DFT results

Within DFT (r2SCAN), Cd1 In6 O12 Sr3 Te1 (No. 160) is found to have an energy of formation of -1.86 eV per atom.

Hg4 S3 Se1 (No. 31) was studied in DFT (PBEsol), where its energy of formation equals -0.20 eV per atom.